Computed values

TaTiCo4Al4 (#65) / LDA (remark: doubtful: it includes the strain energy of another functional's geometry) / formation energy referenced to the I4/mmm phases of TiCo2Al2 and TaCo2Al2: -6.419 meV per atom